WSeTe, sheet, +2% biaxial strain in its plane; PET-OMat-S (machine-learned potential); lowest optical phonon at the zone centre (negative if imaginary) 135.1 cm⁻¹
RhRu₅ (space group #12), +0.8% biaxial strain in the (001) plane; r2SCAN+rVV10; density of states within about 0.2 eV of the Fermi level 1.039 states/eV per atom
CsRbCl2 (space group P-3m1), +1% biaxial strain in the (0001) plane; LDA; volume 35.4 Å³/atom
HfTi4C2N3 (space group R3m); r²SCAN; formation energy -1.62 eV/atom
CdCa₃F₈ (space group #65), -3% uniaxial strain along [001]; GGA-PBE; lattice constant a 7.928 Å; lattice constant b 11.07 Å; lattice constant c 3.777 Å; density 3.852 g/cm³; mean distance to the nearest neighbour 2.351 Å; shortest distance from Ca to its first shell of neighbours 2.350 Å
SnGeSi₆ (space group #111); GGA-PBEsol; volume 22.4 Å³/atom
GeSi2N4 (space group Pm), at 10 GPa; GGA-PBEsol; electron effective mass 0.46 m_e
ReV₂NbZr₂ (space group #12), -3% biaxial strain in the (010) plane; GGA-PBE; volume 17.4 Å³/atom
CdHgBr4 (space group P-4m2); vdW-DF; volume 37.6 Å³/atom
NiPtSi (space group #216); GGA-PBE; formation energy -0.60 eV/atom
InLiK₄F₈ (space group #12); GGA-PBE; density 2.903 g/cm³; mean distance to the nearest neighbour 2.241 Å; lattice constant a 13.98 Å; lattice constant b 4.210 Å; lattice constant c 8.812 Å; β of the conventional cell 108.4 °
2H-WSe2 (space group P63/mmc), +3% uniaxial strain along [11-20]; LDA; energy relative to the unstrained cell 10.30 meV/atom; uniaxial stress, positive in tension 5.465 GPa